DFT results

* Mg6Nb5O17(PO4) (space group P1, no. 1): r2SCANh density 3.97 g/cm³, energy above competing phases 63 meV/atom
* ScInO (space group R-3m, no. 166): DFT (r2SCAN) magnetic moment 0.00 μB per atom
* CsY3Ge5 (space group Cmcm, no. 63): DFT-PBEsol shear modulus 32 GPa, Young's modulus 78 GPa
* Be2GeSiAs4 (space group I-4, no. 82): DFT (r2SCAN) volume 19.4 Å³ per atom
* Cd2ZnBeTe4 (space group I-4, no. 82): hybrid DFT (HSE06) calculated band gap 2.24 eV
* HfTaC2 (space group R-3m, no. 166), neutral missing carbon atom, C-rich: DFT (r2SCAN) formation energy 1.22 eV
* Er8Co23PdB16 (space group Fmmm): DFT (r2SCAN) formation energy -0.45 eV per atom
* LuCuSe2 (space group P3m1, no. 156): DFT (r2SCAN) density 7.38 g/cm³, energy above competing phases 16 meV/atom, cohesive energy 4.67 eV/atom; vs experiment: LuCuSe2 (trigonal, P-3): density = 7.35 g/cm³ (X-ray)
* MgInAsTe (space group Pca21, no. 29): r2SCAN+rVV10 shear modulus 19 GPa, Young's modulus 49 GPa
* PtGaGe (space group P3m1, no. 156): DFT (r2SCAN) density 10.53 g/cm³, cohesive energy 4.60 eV/atom, states at Fermi level 0.32 per eV per atom
* Tl5Bi3O (space group I4/mcm, no. 140), (110) face: r2SCAN+rVV10 work function 3.73 eV
* Tc3C (space group P-6m2, no. 187), slab: large: DFT (r2SCAN) (remark: −1.84 eV on another face) adsorption energy of N by r2SCAN -2.08 eV
* W5Re2C7 (space group C2, no. 5): DFT (r2SCAN) bulk modulus 415 GPa
* Cd2AlSbCl4 (space group I41/a, no. 88): r2SCAN+rVV10 formation energy -1.18 eV per atom
* CsBO2 (space group Pnma, no. 62): r2SCAN+rVV10 mean surface energy of the equilibrium shape 0.38 J/m², share of the equilibrium shape on its main form of face 44 %, flatness of the equilibrium shape 1.43, elongation of the equilibrium shape 1.98, sphericity of the equilibrium shape 0.82, formation energy of a 5 nm particle -2.367 eV per atom
* ScIrMo2O8 (space group Immm, no. 71): r2SCAN+U density 6.82 g/cm³
* orthorhombic SrHfO3 (space group Pnma, no. 62): r2SCAN0 volume 13.5 Å³ per atom
* La3Co4Si4Cl (space group I-4m2, no. 119): DFT (r2SCAN) mean surface energy of the equilibrium shape 0.87 J/m², share of the equilibrium shape on its main form of face 53 %, flatness of the equilibrium shape 2.76, elongation of the equilibrium shape 1, sphericity of the equilibrium shape 0.79, formation energy of a 5 nm particle -0.736 eV per atom
* Ta3VN4 (space group P-6m2, no. 187), (20-23) face: DFT (r2SCAN) surface energy 3.04 J/m²
* PtVO4 (space group I41md, no. 109): PET-OMat corrected by r2SCAN, by classical dynamics (remark: an upper limit) log10 of O's tracer diffusion coefficient (or its upper limit) at 1200 K with 2% of its sites empty, in dynamics under a potential corrected by DFT -8.46 cm²/s, log ionic conductivity of O (or its upper limit) at 1200 K with 2% of its sites empty -2.88 log₁₀ of S/cm
* CsLiSnS3 (space group P-1, no. 2): r2SCAN+rVV10 density 3.22 g/cm³, energy above competing phases 33 meV/atom, cohesive energy 3.60 eV/atom
* Cu13O7 (space group C2/m, no. 12): r2SCAN+U+rVV10 formation energy -0.56 eV per atom
* KNbSe2 (space group P63/mmc, no. 194), (0001) face: r2SCAN+rVV10 surface energy 0.63 J/m²
* Pt4CuBe2 (space group I4/mmm, no. 139): DFT (r2SCAN) density 16.33 g/cm³, energy above competing phases 5 meV/atom, cohesive energy 5.43 eV/atom, states at Fermi level 0.33 per eV per atom